hexagonal ruthenium (Ru) (P6₃/mmc), interstitial H paired with W substituting for Ru, 2.00 Å pair in a 96-site cell, 4 host atoms common to both first shells, H–Ru coordination number 5 | r²SCAN | V_rel(pair) − ΣV_rel(isolated defects): -0.1 Å3 | max. displacement of a matrix atom: 0.05 Å | Bader charge on W: 0.90 e | d_min(W-Ru): 2.62 Å | distance of the tungsten atom from its nominal lattice position: 0.05 Å | Bader charge on H: -0.24 e